amorphous InGaZnO4 of low density (5.53 g/cm³), O atom (bonded to 1 In and 3 Zn; 3.95 Å from the defect) at an O vacancy (charge 0; the missing O was bonded to 1 Ga and 2 Zn; nearest metals Zn at 1.7 Å, Ga at 1.9 Å, Zn at 2.5 Å, Zn at 3.3 Å and Ga at 3.8 Å)
functional: r²SCAN
remark: not checked against measurements; a learned potential made the glass; it may ionize in a larger cell; with the core hole its sign may differ
initial-state O 1s core-level binding energy shift relative to the O average in the defect-free film: -0.03 eV
initial-state O 1s core-level binding energy shift relative to the same atom in the defect-free structure: -0.03 eV